Simulation summary

(110) KVCl$_6$ surface (F$\bar{4}$3m, cubic), 6.8 Å thick layer by r2SCAN+D3(BJ)-ATM → ionization potential 7.44 eV
nickel disilicide (Fm$\bar{3}$m, cubic) by HISS → average DOS within approximately ±0.4 eV of the Fermi level 0.228 states/eV per atom